Computed values

* Co<sub>2</sub>Nb (space group P-3m1): PBE DOS at the Fermi level 1.137 states/eV per atom, mean Fermi speed 2.979 10⁵ m/s, spin polarization around the Fermi energy -55.82 %, maximum site-projected spin moment 1.508 Bohr magnetons
* V<sub>2</sub>CO (space group R-3m), +2% biaxial strain in the (0001) plane, other dimensions held: PBE DOS at the Fermi level 0.560 states/eV per atom, mean Fermi speed 3.789 10⁵ m/s, average of the two in-plane principal stresses (tension taken as positive) 10.95 GPa
* δ-TaN (space group Fm-3m): PBE DOS at the Fermi level 0.428 states/eV per atom, mean Fermi speed 9.282 10⁵ m/s, modulus of rigidity (Hill average) 114.4 GPa, Young's modulus (Voigt–Reuss–Hill average) 307.8 GPa, elastic constant C<sub>11</sub> 708.1 GPa, elastic constant C<sub>12</sub> 143.8 GPa; vs observed: TaN (ε, P-62m): Young's modulus 575.65 GPa (293 K)
* ordered W<sub>0.5</sub>Mo<sub>0.5</sub>O<sub>2</sub> (space group Cmmm): r2SCAN DOS at the Fermi level 0.281 states/eV per atom
* Pb<sub>2</sub>Si<sub>2</sub>Ge<sub>3</sub>C (space group Fmm2), on the lattice of Sn2Si2Ge3C: WC DOS at the Fermi level 0.140 states/eV per atom
* copper cadmium tin selenide (space group P-3m1), at 5 GPa: PBEsol (remark: doubtful) DOS at the Fermi level 0.547 states/eV per atom
* GeGaSbTe<sub>4</sub>, nanosheet: PBEsol DOS at the Fermi level 0.428 states/eV per atom
* MnCo (space group P4/mmm): PBE DOS at the Fermi level 1.010 states/eV per atom, mean Fermi speed 3.852 10⁵ m/s, spin polarization around the Fermi energy 40.06 %, maximum site-projected spin moment 1.034 Bohr magnetons
* TiMoSe4 (space group P2/m): rVV10 (remark: doubtful) DOS at the Fermi level 0.615 states/eV per atom
* ZrTaSi<sub>2</sub> (space group R-3m): r2SCAN DOS at the Fermi level 0.551 states/eV per atom, mean Fermi speed 5.211 10⁵ m/s
* Y2MnCoPb2 (space group P-4m2): LDA (VWN) DOS at the Fermi level 0.949 states/eV per atom, spin polarization around the Fermi energy 31.02 %, maximum site-projected spin moment 3.213 Bohr magnetons
* Cu5AgSn2 (space group Pmm2), on the lattice of Cu5NiSn2: BLYP DOS at the Fermi level 0.265 states/eV per atom
* CuLaMg<sub>6</sub> (space group Amm2), at 1.5 GPa: PBEsol DOS at the Fermi level 0.380 states/eV per atom
* WC-type niobium nitride: revTPSS DOS at the Fermi level 0.098 states/eV per atom
* InBi (space group Pmmn), -3% biaxial strain in the (001) plane: PBEsol DOS at the Fermi level 0.458 states/eV per atom, average of the two in-plane principal stresses (tension taken as positive) -0.855 GPa
* PdNiSi (space group P63/mmc): revPBE DOS at the Fermi level 0.551 states/eV per atom